Computed values

Task: estimate the r2SCAN+rVV10 result for LiCd2GaTe4 [I-42m].
Answer: magnetization M 0.00 μB per atom

Q: What does r2SCAN give for G-phase MnAl12 (321)?
A: The specific surface energy is 1.26 J m-2.

Task: estimate the r2SCAN result for HoCrO4 (holmium chromate(V)) [P21/c, #14] (remark: 4f moments left out).
Answer: maximum local magnetic moment 0.76 μ_B, saturation magnetic polarisation J_s 0.16 T and energy by which FM order is favored over the best competing order 2 meV per magnetic atom

Q: What does r2SCAN give for CrGa4Ge [C2]?
A: The maximum local magnetic moment is 1.46 μ_B, the saturation magnetic polarisation J_s is 0.00 T, the absolute value of the spin polarization at E_F is 0.00 % and the energy by which FM order is favored over the best competing order is -21 meV per magnetic atom.

Task: estimate the r2SCAN+U result for AgCuMn2Cr2O8 [Imm2].
Answer: mass density 5.62 g/cm³ and energy above the convex hull of competing phases 53 meV per atom

Q: What does a fit to the RPA's screening (on r2SCAN's bands) give for Ca2SiO4 [Pbam]?
A: The range-separation parameter μ is 1.48 Å⁻¹.

Q: What does r2SCAN give for the (130) surface of Na4CdOF4 [P42/m]?
A: The specific surface energy is 0.45 J m-2.

Task: estimate the r2SCAN+rVV10 result for Rb3S2F [P63/m, #176].
Answer: magnetization M 0.00 μB per atom

Task: estimate the r2SCAN result for Au2TiSi [P21/m].
Answer: mass density 11.99 g/cm³, energy above the convex hull of competing phases 42 meV per atom, cohesive energy (E_coh) 4.41 eV per atom and N(E_F) 0.31 per eV per atom

Task: estimate the r2SCAN+U result for PbCu2O3 [C2/c, #15].
Answer: formation enthalpy -0.95 eV per atom

Task: estimate the r2SCAN result for V2GeN [P63/mmc, #194].
Answer: formation enthalpy -0.81 eV per atom

Task: estimate the r2SCAN result for Li4MgFe4Co2SiAs5 [Cmm2, #35].
Answer: magnetization M 0.00 μB per atom

Task: estimate the r2SCAN+rVV10 result for AuSiNS [P21/c, #14].
Answer: mass density 6.74 g/cm³, energy above the convex hull of competing phases 155 meV per atom and cohesive energy (E_coh) 4.72 eV per atom

Q: What does r2SCAN+U give for Ni2Ga2O5 [Cm]?
A: The mean atomic volume is 10.1 Å³/atom.

Task: estimate the r2SCAN result for SrSc2TiS6 [Cmcm, #63].
Answer: magnetization M 0.00 μB per atom

Task: estimate the r2SCAN+rVV10 result for ZnInSbPo [R3m, #160].
Answer: shear modulus μ 18 GPa and Young's modulus 46 GPa

Experiment gives RhSi (P213) a formation enthalpy of -122.17 kJ/mol.
Q: What does the RPA on formation and cohesion (on r2SCAN's orbitals) give for B20 rhodium monosilicide [P213, #198]?
A: The formation energy E_f at the RPA level is -0.73 eV per atom and the E_coh (RPA) is 5.79 eV per atom.

Task: estimate the r2SCAN result for CaIr3 [Cmcm, #63].
Answer: mean atomic volume 17.7 Å³/atom

Q: What does r2SCAN give for Cu2TiO5 [P63/mmc, #194]?
A: The mass density is 4.55 g/cm³, the energy above the convex hull of competing phases is 332 meV per atom, the cohesive energy (E_coh) is 4.64 eV per atom and the N(E_F) is 0.50 per eV per atom.

Q: What does r2SCAN+rVV10 give for Cr2RuS5 [Cc, #9]?
A: The mass density is 4.66 g/cm³, the cohesive energy (E_coh) is 4.42 eV per atom and the N(E_F) is 0.279 per eV per atom.

Q: What does r2SCAN give for La5V12Al14 [P-4m2]?
A: The mean atomic volume is 18.9 Å³/atom.

Task: estimate the r2SCAN result for SrHI (strontium hydride iodide) [P4/nmm, #129].
Answer: magnetization M 0.00 μB per atom

Q: What does r2SCAN give for the (110) surface of Mn3Fe4Pd [P4mm]?
A: The specific surface energy is 1.88 J m-2.

Task: estimate the r2SCAN result for Sc4PtSi4 [C2/m, #12] (remark: the magnetic order is undecided).
Answer: magnetization M 0.04 μB per atom